| formula | symmetry | system | functional | remark | result |
|---|---|---|---|---|---|
| Cd2GeSiP4 | I-4 | (110) slab, top layer P, then CdSi and, on the other side, top layer P, then CdGe | r²SCAN | - | averaged surface energy E_surf 0.76 J/m2; energy of the lowest unoccupied surface state below the CBM 0.53 eV; mean surface stress (f_xx + f_yy)/2 (tension positive) 0.8 N/m |
| TaNb2Mn3 | P4/mmm | (103) slab, top layer TaNb2Mn3, then TaNb2Mn3 | r²SCAN | - | work function φ 4.60 eV |
| Ag2MgGeS4 | I-4 | - | r²SCAN | - | V/N 22.4 Å3/atom |
| Nb5N6 | P63/mcm | dilute Co solute | r²SCAN | it replaces Nb | dissolution enthalpy under solute-saturated conditions -0.03 eV; relaxation volume ΔV_rel -2.0 Å³ per solute atom; μ_solute 1.9 Bohr magnetons |
| AgHg2AlTe4 | I-42m | H_i defect | HSE06 | further charges may be stable | charge-state transition level (-/+) referenced to the VBM 0.92 eV; charge-state transition level (-/+) under the CBM 0.05 eV |
| Sr2ZnMoO6 | I4/m | Al_Zn defect | r2SCAN with HSE06 band edges | further charges may be stable | emission FWHM at 300 K for hole capture in charge state 0 0.59 eV |
| 4H-silicon carbide | - | Ti_Si–Si_C complex | r²SCAN | - | charge-state transition level (+/3+) referenced to the VBM -0.21 eV; charge-state transition level (0/+) referenced to the VBM 0.36 eV; charge-state transition level (-/0) referenced to the VBM 2.56 eV |
| CuAuIn2S4 | Fmm2 | Vac_S defect, 8c site (0, 0.25, 0.1), most favorable growth conditions for this defect | r2SCAN with HSE06 band edges | further charges may be stable | E_f(q = +2, E_F = E_VBM) 0.41 eV; E_f(q = 0, E_F = E_VBM) 1.71 eV; E_f(q = -1, E_F = E_VBM) 3.48 eV; E_f(q = -2, E_F = E_VBM) 5.32 eV |
| Ag2S2O7 (silver pyrosulfate) | P-1 | (010) slab, top layer O, then O | r²SCAN | - | vertical relaxation of surface oxygen (negative towards the centre of the slab) -0.31 Å |
| Sn2TaNbS4 | P-6m2 | (10-11) slab, top layer half a layer of S, then S and Nb | r²SCAN | - | work function φ 4.42 eV |
| D022 titanium trialuminide | - | Ru at infinite dilution | r²SCAN | it replaces Ti | dissolution enthalpy under solute-saturated conditions 0.69 eV; relaxation volume ΔV_rel -7.1 Å³ per solute atom |
| BaGe2As2 | P42mc | Se on As's site | r2SCAN+rVV10 with HSE06 band edges | - | charge-state transition level (0/+) referenced to the VBM 0.69 eV; charge-state transition level (0/+) under the CBM 0.01 eV |